{"compound": "PuSnO", "space_group": "P4/nmm, tetragonal", "method": "r²SCAN", "site moments (Sn) [μB]": -0.07, "site moments (O) [μB]": -0.06}
{"compound": "inverse spinel nickel manganite", "space_group": "Imma, orthorhombic", "method": "r2SCAN+U", "site moments (Ni) [μB]": -1.65}
{"compound": "TlIn2NpI6", "space_group": "R3, rhombohedral", "method": "r2SCAN+rVV10", "site moments (Np) [μB]": 3.85}
{"compound": "KNaAgF6", "space_group": "C2, monoclinic", "method": "r²SCAN", "site moments (Ag) [μB]": 0.38}
{"compound": "LaCo3Zn2", "space_group": "P6/mmm, hexagonal", "method": "r²SCAN", "site moments (La) [μB]": -0.17, "site moments (Co) [μB]": 1.71}
{"compound": "Ni2RuS4", "space_group": "Imma", "method": "r²SCAN", "site moments (Ru) [μB]": 0.55}
{"compound": "CuAmOSe", "space_group": "P4/nmm, tetragonal", "method": "r²SCAN", "site moments (Cu) [μB]": -0.04, "site moments (Am) [μB]": 5.46, "site moments (O) [μB]": -0.07, "site moments (Se) [μB]": -0.04}
{"compound": "NaBaPuCl6", "space_group": "P-31c, trigonal", "method": "r2SCAN+U", "site moments (Pu) [μB]": 4.72}